{"compound": "Sn3Te4", "space_group": "R-3m", "system": "neutral Ne interstitial, 28-atom cell", "method": "r2SCAN+rVV10", "largest displacement of a host atom [Å]": 0.170}
{"compound": "GaTaO4", "space_group": "C2/m", "system": "(100) surface, 18.0 Å film", "method": "r2SCAN meta-GGA", "specific surface energy [J/m2]": 1.93}
{"compound": "Cu2Ag3", "space_group": "R-3m", "method": "PET-OMat-S (machine-learned potential)", "bulk modulus K [GPa]": 102}
{"compound": "ordered GaAs0.25Sb0.75", "space_group": "P-4m2", "system": "Al replacing Ga (next to 2 As and 2 Sb), 1/16 substitution", "method": "HSEsol", "computed maximum gap around the Fermi energy [eV]": 0.645, "computed HOMO-LUMO gap [eV]": 0.645, "lab value": "undoped GaAs0.25Sb0.75 (alloy, F-43m): band gap = 0.68 eV (polycrystal, 300 K, optical)"}
{"compound": "In6Ti5", "space_group": "Immm", "system": "(001) surface plane, thickness t = 19.8 Å", "method": "r2SCAN+D3(BJ)", "specific surface energy [J/m2]": 1.69}
{"compound": "MnY2S4", "space_group": "Fd-3m", "method": "DFT (PBEsol)", "magnetic moment per atom [μB/atom]": 0.71}
{"compound": "MnNb2Ta2", "space_group": "I4/mmm", "method": "HSE06 hybrid DFT", "density of states N(E) averaged over approximately EF ± 0.4 eV [states/eV per atom]": 0.706}
{"compound": "Bi3Hf2Cu", "space_group": "P-4m2", "system": "Pd replacing Cu, 1/4 substitution", "method": "r2SCAN meta-GGA", "energy of substitution [eV]": -0.93}